MoSTe (space group R3m), biaxially strained by +2.4% in the (0001) plane; HSEsol; calculated smallest direct gap: 1.726 eV
MgFeO$_3$ (space group R$\bar{3}$), +1% axial strain in the [0001] direction; PET-OMat-S (machine-learned potential); energy relative to the unstrained cell: 0.591 meV/atom; uniaxial stress, positive in tension: 1.791 GPa